DFT results

rev-vdW-DF2 run on alpha-cristobalite SiO₂ (101) surface carrying 4.9 × 10¹⁴ single silanols/cm², band of the symmetric Si-Cl stretch of Cl bonded to Si (one mode per cell) at the reacting site after the step O-SiMe3* + SiCl4 → O-SiCl3* + SiMe3Cl (earlier: SiMe3(NMe2) binds at O-H and loses NMe2 as HNMe2), 1.6 nm² cell (remark: such values missed their lab check in r2SCAN+rVV10; the product may have lower forms; less sure, as it couples to atoms that were held) finished: harmonic frequency = 436 cm^-1